Calculated properties

[transition-state theory on rev-vdW-DF2//r2SCAN+rVV10] clean GaAs(001)-c(4×4)β, reaction Te(C2H5)2(g) → TeC2H5* + C2H5* (dissociative adsorption) at the two atoms of one dimer (bare As and bare As), the dimer is the middle one of its block, 1.28 nm² cell (remark: r2SCAN+rVV10 missed its lab check on barriers): log10 of the rate coefficient in s⁻¹ for crossing the barrier out of the adsorbed state at 400 °C = 2.0, log10 of the rate coefficient in s⁻¹ for crossing the barrier out of the adsorbed state at 550 °C = 4.5, log10 of the rate coefficient in s⁻¹ for crossing the barrier out of the adsorbed state at 700 °C = 6.2
[transition-state theory on HSE06-D3(BJ)//r2SCAN+rVV10] ScF3 (100) facet at its site of sixfold coordination, ligand transfer F* + TiCl4 → Cl* + TiFCl3, which hands Cl to a top Sc atom (originally bonded to 6 F), 1.62 nm² supercell (remark: r2SCAN+rVV10 missed its lab check on barriers; a higher saddle may lie on the way; a lower path may exist; the products lie above the transition state): log10 of the unimolecular rate constant in s⁻¹ at 150 °C, adsorbed state to transition state = 4.5, log10 of the unimolecular rate constant in s⁻¹ at 250 °C, adsorbed state to transition state = 6.2, log10 of the unimolecular rate constant in s⁻¹ at 350 °C, adsorbed state to transition state = 7.4
[transition-state theory on HSE06-D3(BJ)//r2SCAN+rVV10] Ge(110) with a monolayer of H (one on each outermost Ge atom), etch step (*Ge)(*GeH)Ge(OH)2 + H2O(g) + H2O(g) → (*GeH)Ge(OH)3 + *GeH + H2O(g) (H2O breaking the Ge-Ge back bond, with a second H2O as the proton's relay; once the site has reacted with 1 H2O), cell area 1.36 nm² (remark: r2SCAN+rVV10 missed its lab check on barriers): common logarithm of the rate coefficient in s⁻¹ for crossing the barrier from the adsorbed state at 25 °C = -4.0, common logarithm of the rate coefficient in s⁻¹ for crossing the barrier from the adsorbed state at 250 °C = 3.2, common logarithm of the rate coefficient in s⁻¹ for crossing the barrier from the adsorbed state at 600 °C = 7.1
[transition-state theory on HSE06-D3(BJ)//r2SCAN+rVV10 with a ωB97M-V cluster correction] (101) surface of α-cristobalite SiO2 with 4.9 Q³ silanols per nm², reaction O-SiF3* + H2O → O-SiF2(OH)* + HF (co-reactant's ligand exchange; following O-H* + SiF4 → O-SiF3* + HF; the grafted Si is bonded to one O of the surface), cell area 1.63 nm² (remark: r2SCAN+rVV10 missed its lab check on barriers; a higher saddle may lie on the way): common logarithm of the rate coefficient in s⁻¹ for reaction from the adsorbed state at T = 300 °C = 3.9, common logarithm of the rate coefficient in s⁻¹ for reaction from the adsorbed state at T = 400 °C = 5.0